{"formula": "Al3 Zn1", "sg": "#12", "xc": "LDA", "density of states within about 0.2 eV of the Fermi level [states/eV per atom]": 0.369, "mean Fermi velocity [10⁵ m/s]": 11.07}
{"formula": "Mg1 Sc2 Sn2", "sg": "#127", "xc": "r2SCAN+rVV10", "density of states within about 0.2 eV of the Fermi level [states/eV per atom]": 0.372}
{"formula": "Ru3RhAl4", "sg": "I4/mmm", "case": "(100) surface, 6.3 Å film", "xc": "LDA", "remark": "doubtful", "density of states within about 0.2 eV of the Fermi level [states/eV per atom]": 0.808}
{"formula": "Sc5SiTe4", "sg": "I4/m", "xc": "HSE12s", "density of states within about 0.2 eV of the Fermi level [states/eV per atom]": 0.512}
{"formula": "Fe4 Rh1 Zr5 (110) surface", "sg": "#123", "case": "d_slab = 4.5 Å", "xc": "PBEsol", "density of states within about 0.2 eV of the Fermi level [states/eV per atom]": 1.189, "spin polarisation near the Fermi level [%]": -38.62, "largest spin moment on one atom [μB]": 1.655}
{"formula": "Rh1 Ru1 Zr4 (101) surface", "sg": "#123", "case": "d_slab = 12.5 Å", "xc": "optB88-vdW", "density of states within about 0.2 eV of the Fermi level [states/eV per atom]": 0.871}
{"formula": "Co4 Cr1 (110) surface", "sg": "#87", "case": "d_slab = 7.7 Å", "xc": "r2SCAN", "density of states within about 0.2 eV of the Fermi level [states/eV per atom]": 1.029, "spin polarisation near the Fermi level [%]": -4.81, "largest spin moment on one atom [μB]": 2.293}
{"formula": "Cr1 Rh2 (010) surface", "sg": "#63", "case": "d_slab = 13.7 Å", "xc": "r2SCAN+rVV10", "density of states within about 0.2 eV of the Fermi level [states/eV per atom]": 1.276}
{"formula": "K2NiF4-type potassium tetrafluorocobaltate(II)", "sg": "#139", "xc": "PBEsol", "density of states within about 0.2 eV of the Fermi level [states/eV per atom]": 0.693, "spin polarisation near the Fermi level [%]": -99.96, "largest spin moment on one atom [μB]": 2.615}
{"formula": "Al2 Cr1 Mn1", "sg": "#99", "xc": "PBEsol+SOC", "density of states within about 0.2 eV of the Fermi level [states/eV per atom]": 0.365}
{"formula": "Fe4 Rh5 Zn1 (110) surface", "sg": "#123", "case": "d_slab = 8.4 Å", "xc": "PBEsol", "density of states within about 0.2 eV of the Fermi level [states/eV per atom]": 0.738, "spin polarisation near the Fermi level [%]": -32.29, "largest spin moment on one atom [μB]": 3.231}
{"formula": "Ba5Mg", "sg": "P4/mmm", "case": "(110) surface, 9.2 Å film", "xc": "HSE06", "density of states within about 0.2 eV of the Fermi level [states/eV per atom]": 1.261}
{"formula": "Ir1 Rh2", "case": "(001) slab, roughly 11 angstroms thick", "xc": "HSE06", "density of states within about 0.2 eV of the Fermi level [states/eV per atom]": 0.933}
{"formula": "Ag1 Co1 La2", "sg": "#11", "xc": "PBEsol", "density of states within about 0.2 eV of the Fermi level [states/eV per atom]": 0.747, "shear modulus (Hill average) [GPa]": 13.79, "Young's modulus (Hill average) [GPa]": 38.20, "Poisson's ratio (Hill average)": 0.385, "longitudinal speed of sound in a polycrystal [km/s]": 3.108, "transverse speed of sound in a polycrystal [km/s]": 1.343}
{"formula": "Sc2ZnAl2", "sg": "P4/mbm", "case": "(100) surface, 13.1 Å film", "xc": "HSE12s", "density of states within about 0.2 eV of the Fermi level [states/eV per atom]": 0.611}
{"formula": "WCrO4", "sg": "Cmmm", "case": "(010) surface, 13.4 Å film", "xc": "r2SCAN", "remark": "not the ground state", "density of states within about 0.2 eV of the Fermi level [states/eV per atom]": 0.252, "largest spin moment on one atom [μB]": 2.643}